Computed values

| crystal | space group | functional | remark | highest phonon wavenumber at q = 0 (without LO–TO splitting) [1/cm] |
|---|---|---|---|---|
| rhombohedral Mg3 S5 Zn2 | R-3m | MACE-MPA-0 (machine-learned potential) | without LO-TO splitting | 381 |